Simulation summary

HSE06 gives Mn2 O6 Ti1 Zn1 (R3) (-1.5% biaxial strain in the (0001) plane) a computed band gap of 2.66 eV.
PBEsol predicts that Fe3 Ta2 Zr1 (P4/mmm) (spins ferromagnetic) has a net magnetization of 0.33 μB/atom.
LDA (VWN) predicts that L10 NiPt (P4/mmm) has a net magnetization of 0.45 μB/atom. When NiPt (disordered, Fm-3m) is measured, the saturation moment per atom is 0.25 μB (disordered, vibrating sample magnetometer).
r2SCAN gives Mn1 Mo1 Ni6 (P-6m2) an atomic volume of 11.4 Å^3/atom.
rVV10 predicts that Fe1 I1 O1 (P2/c) has an enthalpy of formation of -0.97 eV/atom.
vdW-DF3-opt2 predicts that Nb1 O7 Y3 (Cmcm) (+2.4% biaxial strain in the (001) plane) has a computed minimum direct band gap of 3.235 eV.
HSE06 predicts that Ba3MoO6 (C2/m) (+2.25% shear strain between [100] and [010]) has a computed band gap of 3.38 eV.
PBEsol predicts that Pb5 S5 Se2 Zn2 (Cm) has a computed minimum direct band gap of 0.970 eV.
r2SCAN predicts that K2NiF4-type calcium orthogermanate has an electron effective mass of 0.44 mₑ.
PET-OMat-S (machine-learned potential) gives Al1 C2 Cr2 Hf1 (P6_3/mmc) a minimum optical phonon frequency ω_min at the Γ point (imaginary modes negative) of 53.30 1/cm.
SOGGA predicts that Br1 Cl1 Cr1 F1 In1 (Pmm2) (spins alternating (001) planes) has a net magnetization of 0.01 μB/atom.
r2SCAN predicts that As1 In1 Pd2 Zr2 (I-42d) has a D_calc of 7.941 g/cc, a mean NN distance of 2.685 Å, a lattice parameter along the a axis of 6.233 Å, a lattice parameter c of 12.60 Å and a mean distance d_avg of the 4 nearest atoms from the As site of 2.660 Å.
LDA gives BaCo2Si (P63/mmc) (-1.2% biaxial strain in the (0001) plane) a density of states within about 0.2 eV of the Fermi energy of 1.200 states/eV per atom, a spin polarization around the Fermi energy of -41.41 % and a max. atomic spin moment ms of 0.477 μB.
r2SCAN predicts that CrZn6Ga6 (C2/m) has an enthalpy of formation of 0.05 eV/atom.
PET-OMAD-S (machine-learned potential) gives Ag1 Al1 Cu2 (Pm) (-1.2% uniaxial strain along [010]) a strain energy of 0.421 meV atom⁻¹ and a uniaxial stress (+ tensile, − compressive) of -0.887 GPa.
r2SCAN predicts that KScIn2Br6 (R3) (R3 order with 100% unlike pairs) has an atomic volume of 35.7 Å^3/atom.
PET-OMAD-S (machine-learned potential) gives Ru2SiGe (Fm-3m) an atomic volume of 12.9 Å^3/atom.
r2SCAN gives Mo3PtB4 (Pmmm) (+1% uniaxial strain along [100]) a reflectance at 589 nm of 60.08 %, an index of refraction n for 589 nm light of 3.169, an extinction coefficient at 589 nm of 3.791, an index of refraction n for 193 nm light of 2.120 and an extinction coefficient at 193 nm of 2.307.
HISS+SOC gives As1 Bi1 Se3 (R3m) a computed minimum direct band gap of 0.694 eV.
PBEsol+DMFT predicts that Hf1 Se6 V1 Zr1 (R3) (on the lattice of HfZrTaSe6) has a maximum long-time d-shell magnetic moment in the paramagnetic phase of 1.291 μB, an instantaneous d-shell moment (maximum over sites) of 2.060 μB and a quasiparticle mass enhancement factor m*/mb of 2.122.
HSE06 predicts that Al1 Ge1 Mn6 (P-6m2) (remark: not the ground state) has a net magnetization of 3.14 μB/atom.
PBEsol gives Cs2 F5 Nb1 O1 Rb1 (I4mm) (+1% biaxial strain in the (100) plane) an atomic volume of 20.6 Å^3/atom.
r2SCAN predicts that K1 Sb1 Te2 (R3m) (on the lattice of RbSbTe2) has a bulk modulus of 22 GPa.
GFN1-xTB (tight binding) gives Co3 Ni1 Si8 (Cmmm) (-0.8% biaxial strain in the (001) plane) a strain energy of 0.977 meV atom⁻¹ and an avg. in-plane stress (+ = tension) of -1.627 GPa.
SCAN predicts that Hf1 Pd8 (I4/mmm) (remark: doubtful: it includes the strain energy of another functional's geometry) has an enthalpy of formation of -0.48 eV/atom.
LDA gives Pt1 S1 Se3 Zr1 (Cm) an enthalpy of formation of -0.94 eV/atom.
MACE-MPA-0 (machine-learned potential) predicts that Cd1 Cs4 Pb2 Zn1 (C2/m) has a Voigt–Reuss–Hill shear modulus of 3.82 GPa, a Hill-averaged Young's modulus of 10.16 GPa, a Voigt-Reuss-Hill Poisson ratio ν_VRH of 0.331, a longitudinal sound speed in the polycrystalline material of 1.752 km/s, a transverse elastic wave velocity in the polycrystal of 0.880 km/s and a Debye temperature ΘD from the average sound velocity of 81.22 K.
r2SCAN gives Ag7 Cu1 (P4/mmm) (-1% biaxial strain in the (110) plane) a lattice parameter along the a axis of 2.917 Å, a lattice parameter c of 15.47 Å, a D_calc of 10.33 g/cc, a mean NN distance of 2.784 Å, a minimum first-shell distance around Cu of 2.648 Å and a longest center-to-vertex distance in the Cu coordination polyhedron of 2.917 Å.
r2SCAN gives Ca2 O1 Po1 (P4/nmm) an elastic constant C33 of 90.58 GPa, an elastic constant C44 of 18.96 GPa and a Voigt-Reuss-Hill Poisson ratio ν_VRH of 0.295.
PET-OMat-S (machine-learned potential) predicts that Fe6 In1 Si1 (P-6m2) has a minimum optical phonon frequency ω_min at the Γ point (imaginary modes negative) of 107.9 1/cm.
PBEsol predicts that B6 Ta5 Zr1 (C2/m) has an atomic volume of 12.2 Å^3/atom.
r2SCAN+rVV10 gives Co5 P2 Y2 (P4/mmm) a spin polarization around the Fermi energy of 8.10 % and a max. atomic spin moment ms of 1.371 μB.